* potassium azide (space group #166): WC formation energy -0.34 eV per atom; vs measured: KN3 (I4/mcm): formation enthalpy = -1.4 kJ/mol (298 K)
* InAl3B2As6 (space group P3m1): PET-OMat-S (machine-learned potential) formation energy -0.05 eV per atom
* B2NP (space group I-42d): LAK (remark: doubtful: it includes the strain energy of another functional's geometry) formation energy -0.43 eV per atom
* W2CoIrNi2Si6 (space group #42): rVV10 (remark: doubtful: it includes the strain energy of another functional's geometry) formation energy -0.10 eV per atom